DFT results

We ran DFT-PBE on Sn$_{2}$NiAg in P-3m1, #164 and found that its average volume per atom is 20.4 Å³/atom.